Simulation summary

| crystal | functional | Mo–Ti NN distance [Å] |
|---|---|---|
| TiN(100) surface with one Ti atom 4.2 Å below it replaced by Mo | rev-vdW-DF2 | 2.92 |